First-principles data

Task: estimate the r2SCAN's bands fitted to HSE06's (with spin-orbit coupling) result for monoclinic BiO<sub>3</sub>Sr.
Answer: electronic band gap used (HSE06 hybrid functional, spin-orbit effects included) 1.23 eV

Task: estimate the ensemble Monte Carlo (on r2SCAN's valleys corrected by HSE06) result for Cu<sub>2</sub>MgSe<sub>4</sub>Si [Pmn2<sub>1</sub>, orthorhombic].
Answer: maximum electron drift velocity 1.38 10⁷ cm/s, mean electron velocity over the first 50 nm of travel (E = 100 kV/cm) 2.19 10⁷ cm/s and electron drift velocity under an applied field of 100 kV/cm 0.83 10⁷ cm/s

Q: What does DD-r2SCANH with spin-orbit coupling give for ZrGe2O6 [P42/mnm]?
A: The DD-r²SCANH E<sub>g</sub>(min. direct) − E<sub>g</sub>(fundamental) is 0.00 eV.

Q: What does DFT-r2SCAN give for Dy4Rh7Ge6 [Im-3m]?
A: The formation energy is -1.02 eV/atom.